Simulation summary

MACE-MPA-0 (machine-learned potential) gives MnNi7 (P-6m2, hexagonal) an elastic constant C44 of 65.40 GPa, a Poisson's ratio (Hill average) of 0.311, a longitudinal speed of sound in a polycrystal of 5.837 km/s, a transverse speed of sound in a polycrystal of 3.059 km/s and an elastic Debye temperature of 456.3 K.

HSE predicts that Ga2ScAl3N4P2 (Cm) (-1% biaxial strain in the (001) plane) has a computed smallest direct gap of 0.779 eV, an energy relative to the unstrained cell of 2.270 meV/atom and a mean in-plane stress, positive in tension of -2.411 GPa.

GGA-PBEsol gives Hf3Fe2Ni (I4/mmm) a volume of 15 Å³/atom.

AM05 predicts that SrPbMgH6 (P3m1) (on the lattice of BaSrMgH6) has a computed band gap of 1.7 eV.